Task: estimate the rVV10 result for $\mathrm{Ti_{Zr}}$ (site 2 of 2) in ordered Hf$_{0.25}$Zr$_{0.75}$O$_{2}$ (No. 38) (1 in 6) (remark: doubtful: it includes the strain energy of another functional's geometry).
Answer: substitution energy E$_{sub}$ 1.38 eV

Task: estimate the DFT (PBEsol) result for Al$_{3}$PAsSb (No. 156).
Answer: E$_{f}$ -0.32 eV atom⁻¹

Q: What does PET-OMat-S (machine-learned potential) give for Sr4Al3GaSi4H4 (P3m1)?
A: The elastic-constant Debye temperature T$_{D}$ is 433.6 K.

Task: estimate the DFT (PBEsol) result for neutral $\mathrm{V_{Zr}}$ (site 1 of 3) in ZrSiC$_{2}$ (No. 156) (36-atom cell).
Answer: mean radial shift ⟨Δr⟩ of the defect's first neighbours (negative if inward) -0.154 Å and maximum atomic displacement in the host lattice 0.264 Å

Q: What does r2SCAN+rVV10 give for the ScTaRu$_{2}$Si$_{2}$(100) surface (No. 31) (6.0 Å film) (remark: doubtful: it includes the strain energy of another functional's geometry)?
A: The surface energy per unit area is 2.75 J/m^2.

Q: What does rVV10 give for neutral $\mathrm{In_{Cd}}$ in defect chalcopyrite CdIn$_{2}$Se$_{4}$ (35-atom cell)?
A: The theoretical largest energy gap near the Fermi level is 0.725 eV and the theoretical E$_{gap}$ (HOMO-LUMO) is 0.000 eV.
Experiment gives undoped CdIn2Se4 (β, I-4) a band gap of 1.3 eV (indirect, absorption edge).

Task: estimate the DFT (r2SCAN) result for a neutral Ru vacancy in Ru2Pt (Immm) (27-atom cell).
Answer: mean radial shift ⟨Δr⟩ of the defect's first neighbours (negative if inward) 0.007 Å and maximum atomic displacement in the host lattice 0.080 Å

Task: estimate the BLYP result for neutral $\mathrm{V_{In}}$ (site 2 of 2) in InSb-IV (No. 63) (24-atom cell).
Answer: density of states within about 0.4 eV of the Fermi energy 0.408 states/eV per atom

Q: What does DFT (r2SCAN) give for $\mathrm{As_{Si}}$ in Ta$_{4}$C$_{3}$Si (No. 194) (16.7% As)?
A: The a-axis lattice constant is 3.192 Å, the lattice constant c is 22.51 Å, the ⟨d⟩ from the doped site to its 6 NNs is 2.644 Å and the per-atom volume change ΔV/V$_{0}$ is 0.196 %.

Q: What does PET-OMat-S (machine-learned potential) give for Zr$_{3}$N$_{4}$ (No. 220)?
A: The E$_{f}$ is -1.47 eV atom⁻¹.

Q: What does PBE0@PBE give for the ordered AlP$_{0.5}$As$_{0.5}$(11$\bar{2}$0) surface (No. 160) (5.9 Å film)?
A: The VBM depth below vacuum is 6.24 eV.

Q: What does DFT (PBE) give for ordered PbSe$_{0.75}$S$_{0.25}$ (No. 221)?
A: The B$_{0}$ is 48 GPa.